[rev-vdW-DF2] otherwise H-saturated Si(110) surface, band of the Si-H stretch of SiH bonded to three Si (2 modes per cell) at the reacting site before the step SiH3* → SiH* + H2(g) (at two bonded surface atoms (Si-SiH3 and Si-H)), computational cell 1.3 nm² in area: intensity-weighted mean harmonic frequency = 2077 cm⁻¹